[r2SCAN ΔSCF on r2SCAN+rVV10 geometries] amorphous Al2O3 with 7.2 OH per nm², C atom (bonded to 3 H and Si; C-Si 1.85 Å) of intact adsorbed trimethyl(pyrrolidino)silane, coverage 0.90 per nm² (remark: its lab check passed, but had no case like this; one small patch, and a learned potential made the glass; the surface is metastable, as it has a lower form; a bond of the surface opens): C 1s binding energy (referenced to the vacuum level of the adsorbate-free surface, calibrated to one measured line) = 289.40 eV
[DFT-r2SCAN] OsAl in Pm-3m, B trapped at a vacancy of Al, B next to 8 Os and 6 Al, including the vacancy's formation, B taken from B2H6 with release of H2, removed Al referred to the pure element (remark: not checked against measurements): solution energy without ZPE correction = 2.33 eV, heat of solution with zero-point correction = 1.92 eV
[LAK on r2SCAN geometries] amorphous InZnO_x (In/Zn = 1/3), O atom (neighbours Zn at 2.01 Å (which has 4 O), Zn at 2.03 Å (4 O), In at 2.20 Å (5 O), In at 2.32 Å (6 O); 3.14 Å from the defect) at an O vacancy (charge +1; the missing O was bonded to 4 Zn; nearest metals Zn at 1.9 Å, Zn at 2.1 Å, Zn at 2.3 Å, Zn at 2.4 Å and Zn at 3.4 Å) (remark: a learned potential made the glass; the structure isn't a minimum in HSE06; it may ionize in a larger cell; this form is never the stable one in HSE06): local s spin magnetization inside the PAW sphere = 0.004 electrons, n_p↑ − n_p↓ within the atomic PAW sphere = 0.033 electrons
[r2SCAN+rVV10] graphene-adsorbed WCl5 (free-standing sheet, no substrate), coverage 0.77 per nm², intact (remark: not checked against measurements): adsorption energy E_ads (negative = exothermic) = -0.52 eV
[transition-state theory on r2SCAN+rVV10] wurtzite CoO(0001) with 5.7 bridging OH per nm² (a model of native cobalt oxide), reaction MoOF4 → MoOF3* + F*, 1.40 nm² cell, gas at 10 Pa (remark: this method missed its lab check on sticking probabilities; a higher saddle may lie on the way; other bonds change too): log k_b (base 10, backward reaction, s⁻¹) at 250 °C = 6.3
[r2SCAN+rVV10] (100)-oriented Si0.5Ge0.5 in the 2×1 dimer reconstruction with one chemisorbed H at every dimer atom, Mo atom (in ClMoO2; bonded to 2 O and Cl, and to Si of the surface) of the adsorbed product of the step Si-H* + MoO2Cl2 → Si-MoO2Cl* + HCl, coverage 0.82 per nm² (remark: one random arrangement of the alloy; the product may have lower forms): shortest Mo–O bond length = 1.68 Å, Mo-O bond length (max) = 1.69 Å, d(Mo–Cl) = 2.27 Å, Mo–Si bond length to the surface = 2.54 Å, height above the topmost non-hydrogen atom of the adsorbate-free surface = 2.0 Å
[r2SCAN+rVV10] polar o-phase (Pca21) Hf0.5Zr0.5O2 (011) film with 8 layers of metal ions and vacuum on both sides, polar axis c, Hf and Zr in alternate planes, with 1 × (F⁻ added on the positive face and O replaced by F on the negative face) per 37 Å² cell (remark: not checked against measurements): interplanar spacing of cation planes 1 and 2, indexed from the surface the polarization points toward = 1.394 Å, interplanar spacing of cation planes 2 and 3, indexed from the surface the polarization points toward = 1.975 Å, interplanar spacing of cation planes 3 and 4, indexed from the surface the polarization points toward = 1.722 Å, interplanar spacing of cation planes 4 and 5, indexed from the surface the polarization points toward = 1.839 Å, interplanar spacing of cation planes 5 and 6, indexed from the surface the polarization points toward = 1.738 Å, interplanar spacing of cation planes 6 and 7, indexed from the surface the polarization points toward = 1.875 Å
[r2SCAN-D4//ωB97X-D3(BJ)] intermediate of the gas-phase reaction Si(CH3)3(N(CH3)2) + Si(NH2)4 → Si(CH3)3(NH2) + Si(NH2)3(N(CH3)2), singlet, with both the old and the new bonds; second reactant: a molecular model of an amino group; surface modeled: silicon nitride (remark: not checked against measurements): H_rel (298 K, separated reactants as zero) = 99.7 kJ/mol
[r2SCAN + transition-state theory with a kT/h prefactor] normally bonded Si-Si pair near the interface between SiO2 and the (001) face of Si0.75Ge0.25 constrained to the Si in-plane lattice parameter, 1.6 Å into the Si0.75Ge0.25 from interface 1, total charge +1, reaction: Si-H-Si → Si-Si + H on a nearby anion (remark: one path at one site in one model; the products have a lower arrangement; not checked against measurements): log10 of the reverse-reaction rate per second with zero-point vibrational energy correction, 125 °C = 6.2, log10 of the reverse-reaction rate per second with zero-point vibrational energy correction, 400 °C = 9.1
[DFT-r2SCAN] InAs (F-43m) with Si on 3.12% of the In sites (5.6×10²⁰ cm⁻³), periodic array of neutral dopants, at the undoped r2SCAN+rVV10 lattice, no spin-orbit coupling (remark: the same calculation in HSE06 missed its lab check): computed E_g(charged) − E_g(neutral) for the undoped host with as many extra electrons in jellium = -0.008 eV
[HSE06 ΔSCF on r2SCAN+rVV10 geometries] α-cristobalite SiO2 (101) with silanol number α_OH = 4.9 nm⁻² (single silanols), O atom (in a molecule with no bond to the surface; bonded to H and C; donating an H bond to O) of intact adsorbed acetic acid, coverage 0.61 per nm² (remark: not checked against measurements): change in oxygen 1s binding energy from that of oxygen bonded to hydrogen and carbon in AcOH vapor = -0.45 eV
[a collision-limit estimate on ωB97M(2)//PBE0-D3(BJ)] the gas-phase reaction RhCp(CO)(NMe3) → RhCp(NMe3) + CO (remark: not checked against measurements): upper-limit estimate of log10(k_∞ / s⁻¹) at T = 200 °C = -6.7, upper-limit estimate of log10(k_∞ / s⁻¹) at T = 300 °C = -2.1, upper-limit estimate of log10(k_∞ / s⁻¹) at T = 400 °C = 1.1